Q: What does r²SCAN give for silver sulfite(001) surface (P21/c) (4.7 Å film)?
A: The theoretical min. direct gap is 3.251 eV.
Experiment gives bulk Ag2SO3 (P21/c) an optical gap of 3.31 eV (powder, UV-vis diffuse reflectance).